DFT results

Zr2Co (I4/mcm, no. 140) was studied in HISS+SOC, where its calculated E_gap equals 0.00 eV. Experiment gives it a band gap of 0 eV (a metal, no gap).

Within PET-OMAD-S (machine-learned potential), In2TaNbO8 (P2, no. 3) (-0.75% biaxial strain in the (010) plane) is found to have an atomic volume of 12.0 Å^3/atom.

Sc2InGaO6 (P-3m1, no. 164) (at 6 GPa) was studied in PBEsol, where its wavenumber of the lowest-lying optical phonon at the Brillouin zone centre (negative if imaginary) equals 71.78 cm-1.

Within HSE06, YCoNiB2 (I-4m2, no. 119) (remark: without LO-TO splitting) is found to have a highest phonon wavenumber at q = 0 (without LO–TO splitting) of 565 cm-1.

YZr2Rh3 (P4/mmm, no. 123) was studied in PBEsol (remark: without LO-TO splitting), where its highest phonon wavenumber at q = 0 (without LO–TO splitting) equals 204 cm-1.

CuTiF6 (Fm-3m) was studied in MS1, where its total magnetic moment per atom equals 0.12 μB per atom.

Within MACE-MPA-0 (machine-learned potential), Ta2Hf2Ru (I4/mmm, no. 139) is found to have an elastic stiffness constant C44 of 73.54 GPa, a ν (Hill average) of 0.361, a longitudinal sound speed in the polycrystalline material of 3.962 km s⁻¹, a transverse sound velocity v_t of the polycrystalline aggregate of 1.849 km s⁻¹ and a θ_D^el of 233.1 K.

Within LDA, LaAuCu4 (F-43m, no. 216) is found to have a D(E) averaged from about 0.2 eV below to about 0.2 eV above E_F of 0.461 states/eV per atom.

Within PBEsol+DMFT, Mo2InC (P-6m2, no. 187) is found to have a largest local d moment surviving at long times in the paramagnet of 0.132 μB, a largest instantaneous d-electron local moment of 1.766 μB and a quasi-particle mass in units of the bare band mass of 1.140.

Lu2InBiO6 (R3, no. 146) was studied in MACE-MPA-0+D3(BJ) (machine-learned potential), where its elastic stiffness constant C44 equals 62.09 GPa, its ν (Hill average) equals 0.326, its longitudinal sound speed in the polycrystalline material equals 4.981 km s⁻¹, its transverse sound velocity v_t of the polycrystalline aggregate equals 2.529 km s⁻¹ and its θ_D^el equals 349.5 K.

Within LDA, Be4Se3O (P-43m, no. 215) (+2% uniaxial strain along [110], other dimensions held) is found to have a calculated min. direct gap of 1.523 eV.

Within optB88-vdW, KRbAuBr3Cl (Pm, no. 6) is found to have an E_f of -1.38 eV per atom.

Within PBEsol, CaLi2AlS4 (I-42m) (remark: without LO-TO splitting) is found to have a highest phonon wavenumber at q = 0 (without LO–TO splitting) of 435 cm-1.

Mo2Ge (P-3m1, no. 164) was studied in PBEsol, where its ρλ perpendicular to the c-axis equals 6.671 10⁻¹⁶ Ω m² and its ρ × λ parallel to the c axis equals 5.205 10⁻¹⁶ Ω m².

Within r2SCAN, MgZn4S3Te2 (Imm2, no. 44) (+2% uniaxial strain along [100]) is found to have an a-axis lattice constant of 4.136 angstrom, a lattice parameter b of 4.087 angstrom, a unit-cell parameter c of 28.23 angstrom, a crystallographic density D_x of 4.436 g/cc, an average nearest-neighbour interatomic distance of 2.442 angstrom and a shortest bond length from Te to its first coordination sphere of 2.598 angstrom.

Within PBEsol, AuPd4In (P3m1, no. 156) is found to have an electron-phonon resistivity at 300 K of 18.2 uOhm cm.

Ba2LaBiO6 (Fm-3m, no. 225) was studied in r2SCAN, where its crystallographic density D_x equals 6.903 g/cc, its average nearest-neighbour interatomic distance equals 2.323 angstrom, its a-axis lattice constant equals 8.843 angstrom and its mean distance between the lanthanum site and the 6 closest atoms equals 2.330 angstrom.

Within r2SCAN, MgCd4Te5 (I-4m2, no. 119) (-3% biaxial strain in the (001) plane) (remark: without LO-TO splitting) is found to have a highest phonon wavenumber at q = 0 (without LO–TO splitting) of 283 cm-1.

AgInSb (Ima2, no. 46) was studied in r2SCAN, where its E_f equals 0.08 eV per atom.

Within LAK, HfSnO4 (P-421m) is found to have a calculated E_gap of 3.58 eV.

Within r2SCAN, Sr2SnPbSi (Pm) (-1.2% biaxial strain in the (010) plane) is found to have a distance from Pb to its farthest first-shell neighbor of 2.678 angstrom and an ε_⊥ (normal to the (010) plane) of 0.488 %.

Within HSE06, AlB7N8 (P3m1, no. 156) (+1% biaxial strain in the (0001) plane, other dimensions held) is found to have a calculated min. direct gap of 6.401 eV.

Sc2Mg (Cmcm) was studied in PBEsol, where its D(E) averaged from about 0.4 eV below to about 0.4 eV above E_F equals 1.257 states/eV per atom.

Al2GaB6 (R-3m) was studied in LDA, where its atomic volume equals 8.5 Å^3/atom.